At the r2SCAN ΔSCF on HSE06 geometries level, an O atom (bonded to 3 Hf at 1.97 to 2.09 Å; 3.8 Å from the defect's centre; 3.2 Å into the amorphous HfO2 from the interface) at an O vacancy (charge +1; spin moment 1 μB; 5.5 Å into the amorphous HfO2 from the interface) in a stack of amorphous HfO2 on amorphous SiO2 (remark: atoms' shifts narrowly missed their lab check; one small model of the interface; the mean of any spin-split line) shows an O 1s chemical shift relative to the same atom in the absence of the defect of 0.26 eV. At the r2SCAN ΔSCF level, an O atom (of a hydroxyl; neighbours Ga at 2.03 Å (which has 5 O), In at 2.08 Å (4 O); H at 0.981 Å; 0.98 Å from the defect) at interstitial H (charge +1; as a hydroxyl; nearest metals Ga at 2.4 Å, In at 2.7 Å, Ga at 2.8 Å, Zn at 2.9 Å and In at 3.5 Å) in low-density a-InGaZnO$_{4}$ (ρ = 5.53 g/cm³) (remark: a learned potential made the glass; without the cell's charged background, about 0.2 eV higher per unit of positive charge) shows a ΔE$_{B}$(O 1s) with respect to the pristine-film O average of 2.01 eV. At the HSE06 ΔSCF on r2SCAN geometries level, Ga on Sn's site next to a vacancy of O in rutile SnO2 [P42/mnm] (charge +1, atom: O with 1 Ga at 1.98 Å and 2 Sn at 2.06 to 2.07 Å, 2.0 Å from the defect) (remark: such values missed their lab check) shows a change in oxygen 1s binding energy from its perfect-crystal value of 0.03 eV. At the PBEsol ΔSCF on r2SCAN+rVV10 geometries level, an O atom (in a molecule with no bond to the surface; bonded to C and Si; accepting an H bond from O) of intact adsorbed (3-aminopropyl)triethoxysilane on α-cristobalite SiO$_{2}$(101) with 4.9 Q³ silanols/nm² (coverage 0.61 per nm²) (remark: not checked against measurements) shows a core-level O 1s binding-energy shift (relative to O bonded to C and Si in gaseous APTES) of 0.48 eV. At the r2SCAN ΔSCF level, an O atom (of a hydroxyl; neighbours Ga at 1.94 Å (which has 4 O), Zn at 2.19 Å (5 O), Zn at 2.31 Å (4 O); H at 0.973 Å; 0.97 Å from the defect) at interstitial H (charge +1; as a hydroxyl; nearest metals Zn at 2.4 Å, Ga at 2.5 Å, In at 2.7 Å, Zn at 2.8 Å and Ga at 3.1 Å) in amorphous oxide with a metal composition of In:Ga:Zn = 2:1:1 (remark: a learned potential made the glass; without the cell's charged background, about 0.2 eV higher per unit of positive charge) shows a ΔE$_{B}$(O 1s) with respect to the pristine-film O average of 1.88 eV. According to PBEsol ΔSCF on r2SCAN geometries, the point defect $\mathrm{Sn_{Al}}$ in rhombohedral AlLaO$_{3}$ (charge +1, atom: O with 1 Al at 1.87 Å, 1 Sn at 2.00 Å and 4 La at 2.51 to 3.02 Å, 2.0 Å from the defect) (remark: such values missed their lab check) has a change in oxygen 1s binding energy from its perfect-crystal value of 0.51 eV. At the HSE06 ΔSCF on r2SCAN geometries level, an O atom (neighbours In at 2.12 Å (which has 5 O), In at 2.20 Å (6 O), In at 2.31 Å (6 O), In at 2.33 Å (5 O)) in amorphous indium gallium oxide with an atomic In:Ga ratio of 2:1 (defect-free, quenched sample 1) (remark: not checked against measurements; a learned potential made the glass) shows a ΔE$_{B}$(O 1s) with respect to the pristine-film O average of -0.16 eV. At the r2SCAN ΔSCF on r2SCAN+rVV10 geometries level, an O atom (in C5H14AlO; bonded to H, C and Al; donating an H bond to O) of reacted AlMe2(OiPr) (turned into C5H14AlO (with H from the slab, on O)) on O/TiN(111) (1 ML in bulk-continuation N sites, 1/3 of the O present as OH) (coverage 1.08 per nm²) (remark: not checked against measurements; an idealized termination; other products may be lower; the hole is probably overscreened in this small cell) shows a core-level O 1s binding-energy shift (relative to O bonded to C and Al in gaseous AlMe2(OiPr), after adding the adsorbate-free surface's work function) of 0.37 eV and a final-state (screening) part of the O 1s shift (relative to O bonded to C and Al in gaseous AlMe2(OiPr), after adding the adsorbate-free surface's work function) of -1.27 eV. At the LAK ΔSCF on r2SCAN geometries level, an O atom (neighbours Ga at 1.84 Å (which has 3 O), Ga at 1.89 Å (4 O), Zn at 2.01 Å (4 O); 1.87 Å from the defect) at an O vacancy holding one H (charge -1; as H on metal; the missing O was bonded to 3 Ga; nearest metals Ga at 1.4 Å, In at 2.1 Å, Zn at 2.4 Å, Ga at 3.3 Å and Ga at 3.4 Å) in amorphous oxide with a metal composition of In:Ga:Zn = 1:3:2 (remark: not checked against measurements; a learned potential made the glass; metals trap two of the electrons, and in HSE06 such forms are almost never as stable as charge +1; without the cell's charged background, about 0.2 eV higher per unit of positive charge) shows a ΔE$_{B}$(O 1s) with respect to the pristine-film O average of -0.53 eV. At the r2SCAN ΔSCF on r2SCAN+rVV10 geometries level, an O atom (bonded to H and C, and to Si of the surface) of intact adsorbed iPrOH on uncovered (111) face of CoSi$_{2}$ with a terminal silicon–cobalt–silicon trilayer (coverage 0.91 per nm²) (remark: not checked against measurements) shows a core-level O 1s binding-energy shift (relative to O bonded to H and C in gaseous iPrOH, after adding the adsorbate-free surface's work function) of 0.82 eV, an initial-state part of the O 1s shift (relative to O bonded to H and C in gaseous iPrOH, after adding the adsorbate-free surface's work function) of 3.90 eV and a final-state (screening) part of the O 1s shift (relative to O bonded to H and C in gaseous iPrOH, after adding the adsorbate-free surface's work function) of -3.08 eV. According to LAK ΔSCF on r2SCAN geometries, an O atom (neighbours Zn at 2.02 Å (which has 4 O), In at 2.06 Å (5 O), In at 2.16 Å (4 O), In at 2.24 Å (6 O)) in amorphous In-Zn oxide (In:Zn = 2:1) (defect-free, quenched sample 1) (remark: not checked against measurements; a learned potential made the glass) has a ΔE$_{B}$(O 1s) with respect to the pristine-film O average of 0.01 eV. At the LAK ΔSCF on r2SCAN geometries level, an O atom (neighbours Zn at 1.96 Å (which has 4 O), In at 2.07 Å (5 O), In at 2.08 Å (5 O)) in amorphous In-Ga-Zn oxide (In:Ga:Zn = 1:1:4) (defect-free, quenched sample 4) (remark: not checked against measurements; a learned potential made the glass) shows a ΔE$_{B}$(O 1s) with respect to the pristine-film O average of -0.27 eV. At the HSE06 ΔSCF on r2SCAN geometries level, an O atom (of a hydroxyl; neighbours Ga at 1.86 Å (which has 4 O), Zn at 1.91 Å (4 O); H at 1.005 Å; 1.0 Å from the defect) at interstitial H (charge +1; as a hydroxyl; nearest metals Zn at 2.4 Å, Ga at 2.5 Å, Zn at 2.6 Å, Zn at 2.8 Å and Zn at 2.9 Å) in amorphous In-Ga-Zn oxide (In:Ga:Zn = 1:3:6) (remark: a learned potential made the glass; without the cell's charged background, about 0.2 eV higher per unit of positive charge) shows a ΔE$_{B}$(O 1s) with respect to the pristine-film O average of 1.44 eV. According to PBEsol ΔSCF on r2SCAN geometries, a $\mathrm{V_{O}}$-$\mathrm{H_{i}}$ pair in ordered Hf$_{0.5}$Zr$_{0.5}$O$_{2}$ [Pc, monoclinic] (polar orthorhombic phase, Hf and Zr in alternate (001) planes, charge -3, on the O site with 2 Zr at 2.04 to 2.16 Å and 1 Hf at 2.13 Å, atom: O with 2 Hf at 2.05 to 2.14 Å and 2 Zr at 2.05 to 2.85 Å, 4.0 Å from the defect) (remark: such values missed their lab check) has a ΔE$_{B}$(O 1s) relative to the same site in the perfect lattice of -0.76 eV and an O 1s core-level binding energy shift relative to the average over O sites in the perfect crystal of -0.54 eV. At the LAK ΔSCF on r2SCAN geometries level, an O atom (neighbours Zn at 1.95 Å (which has 4 O), Ga at 1.96 Å (5 O), Zn at 1.97 Å (4 O), Zn at 2.07 Å (4 O)) in amorphous In-Ga-Zn oxide (In:Ga:Zn = 3:1:2) (defect-free, quenched sample 7) (remark: not checked against measurements; a learned potential made the glass) shows a ΔE$_{B}$(O 1s) with respect to the pristine-film O average of 0.53 eV. According to PBEsol ΔSCF on HSE06 geometries, an O atom (bonded to 3 Hf at 2.03 to 2.11 Å; 2.6 Å from the defect's centre; 5.2 Å into the amorphous HfO2 from the interface) at an O vacancy (charge 0; 4.2 Å into the amorphous HfO2 from the interface) in a stack of HfO$_{2}$/Si(001) (remark: atoms' shifts narrowly missed their lab check; one small model of the interface) has an O 1s chemical shift relative to the same atom in the absence of the defect of 0.01 eV, an initial-state term of ΔE$_{B}$(O 1s) relative to the same atom in the defect-free model of 0.10 eV and an O 1s chemical shift due to final-state effects, relative to the same atom in the defect-free system of -0.09 eV. At the HSE06 ΔSCF on r2SCAN geometries level, the O atom (of those within 4 Å) whose 1s level changes most at an O vacancy (charge +2) in amorphous In-Ga-Zn oxide (In:Ga:Zn = 1:4:1) (remark: not checked against measurements; a learned potential made the glass; without the cell's charged background, about 0.2 eV higher per unit of positive charge; some sites include a lasting rearrangement of the glass) shows an avg. ΔBE(O 1s) (8 sites, vs. mean O BE of the defect-free film) of 0.31 eV, an E$_{b}$(O 1s, lowest of 8 sites) − E$_{b}$(O 1s, defect-free film mean) of -0.68 eV and a highest O 1s core-level shift among 8 sites, relative to the mean O 1s binding energy of the defect-free film of 1.28 eV. According to PBEsol ΔSCF on r2SCAN geometries, an O atom (bonded to 1 Al at 2.14 Å, 2 Ti at 2.19 to 2.42 Å and 2 Hf at 2.20 to 2.32 Å; bonded to the added Al; 1.4 Å outside the electrode's outer plane that the polarization points towards) at Al on Ti's site (in the electrode's outer plane that the polarization points towards) in a stack of orthorhombic Hf0.5Zr0.5O2 between TiN(111) electrodes with 5.6 more O per nm² (remark: atoms' shifts narrowly missed their lab check; one small model of the interface; the oxide has a head-to-head domain wall; the shift's zero is unsure by a few tenths of an eV) has a core-level O 1s binding-energy shift (relative to the mean line 3 to 5.5 Å from the metal in the orthorhombic Hf0.5Zr0.5O2 without the defect) of 0.10 eV, an initial-state part of the O 1s shift (relative to the mean line 3 to 5.5 Å from the metal in the orthorhombic Hf0.5Zr0.5O2 without the defect) of 0.50 eV and a final-state (screening) part of the O 1s shift (relative to the mean line 3 to 5.5 Å from the metal in the orthorhombic Hf0.5Zr0.5O2 without the defect) of -0.40 eV. According to r2SCAN ΔSCF, an O atom (neighbours Ga at 1.81 Å (which has 4 O), In at 2.14 Å (6 O), In at 2.16 Å (4 O); 2.74 Å from the defect) at an O vacancy holding two H (charge 0; as two H on metals; the missing O was bonded to 2 In, 1 Ga and 1 Zn; nearest metals Zn at 1.9 Å, Ga at 2.1 Å, In at 2.5 Å, In at 3.1 Å and In at 3.6 Å) in amorphous oxide with a metal composition of In:Ga:Zn = 3:2:1 (remark: not checked against measurements; a learned potential made the glass) has a ΔE$_{B}$(O 1s) with respect to the pristine-film O average of -0.50 eV. At the PBEsol ΔSCF on r2SCAN+rVV10 geometries level, an O atom (bonded to C, and to Al of the surface) of intact adsorbed acetylacetone (enol) on a-Al$_{2}$O$_{3}$ with F coverage of 7.2 nm⁻² (coverage 0.90 per nm²) (remark: not checked against measurements; one small patch, and a learned potential made the glass; the surface is metastable, as it has a lower form) shows an O 1s core-electron binding energy (CEBE) shift referenced to O attached to C in an isolated Hacac molecule of 1.24 eV. According to LAK ΔSCF on r2SCAN geometries, an O atom (neighbours Zn at 1.95 Å (which has 4 O), Zn at 1.97 Å (4 O), Zn at 1.97 Å (4 O), Zn at 2.00 Å (4 O)) in amorphous gallium zinc oxide with an atomic Ga:Zn ratio of 1:5 (defect-free, quenched sample 2) (remark: not checked against measurements; a learned potential made the glass) has a ΔE$_{B}$(O 1s) with respect to the pristine-film O average of -0.28 eV. According to PBEsol ΔSCF on r2SCAN+rVV10 geometries, an O atom (bonded to H and C; donating an H bond to O) of intact adsorbed acetylacetone (enol) on Mo(110) slab with a p(2×1) array of O adatoms in threefold-coordinated hollows (½ monolayer) (coverage 0.89 per nm²) (remark: not checked against measurements; at best metastable, as a reacted form is lower) has a core-level O 1s binding-energy shift (relative to O bonded to H and C in gaseous Hacac, after adding the adsorbate-free surface's work function) of -0.78 eV. According to r2SCAN ΔSCF on r2SCAN+rVV10 geometries, an O atom (in OH; bonded to H, and to Al of the surface) of reacted H2O (split into OH (on Al) and H (on N)) on AlN(10$\bar{1}$0) (clean surface) (coverage 1.08 per nm²) (remark: not checked against measurements; other products may be lower) has a XPS chemical shift of O 1s vs. O bonded to 2 H in H$_{2}$O(g) of -4.28 eV, an O 1s XPS shift due to initial-state effects, relative to O with 2 bonded H neighbors in H$_{2}$O vapor of -1.60 eV and a final-state component ΔE$_{final}$ of the O 1s shift from O bonded to 2 H in H$_{2}$O gas of -2.68 eV. At the r2SCAN ΔSCF level, Al on Si's site next to interstitial O in 4H-SiC [P63mc] (4H polytype, charge -1, on the Si site with 4 C at 1.88 to 1.89 Å, atom: O with 1 C at 1.42 Å, 1 Si at 1.60 Å and 1 Al at 2.20 Å, part of the defect) (remark: such values missed their lab check) shows an O 1s XPS chemical shift vs. O on the C site (q = +2) of -2.60 eV, an initial-state O 1s binding-energy shift with respect to the O_C defect with charge +2 of -3.40 eV and a final-state screening term in ΔE$_{B}$(O 1s) relative to O_C(q = +2) of 0.80 eV.